Simulation summary

With PET-OMAD-S (machine-learned potential), we obtain for NaLiS2 in P6_3/mmc (remark: without LO-TO splitting) a highest zone-center phonon of 468 cm⁻¹.